Simulation summary

formula, symmetry, case, theory, computed VBM–CBM gap [eV]
Al3Ga2P3As2, "R3m, No. 160", (0001) in-plane biaxial strain of -1%, TASK, 2.0